First-principles data

When one impact of a neutral 25 eV Xe atom on initially adsorbate-free p(2×2) asymmetric-dimer Si(100) slab with F added at an areal density of 13.5 nm⁻² (incidence along the normal, impact parameter b = 1.30 Å to F at height 0.8 Å above the top and b = 1.50 Å to F at height 0.6 Å above the top, aimed 0.1 Å from the highest Si atom, slab at 0 K, at maximum projectile force) is calculated with RPBE on r2SCAN geometries (remark: not checked against measurements; one trajectory, not a mean), the E_pot relative to the resting slab plus the isolated projectile is 9.38 eV.
We ran r2SCAN+rVV10 on single Cs atom on unsupported 1H-phase MoTe2 monolayer with one Mo atom removed (as-landed position, N_sheet = 62 with PBC) and found that its HOMO energy relative to the vacuum level on the atom's side is -3.72 eV and its lowest unoccupied eigenvalue aligned to the electrostatic vacuum potential on the atom's side is -3.17 eV.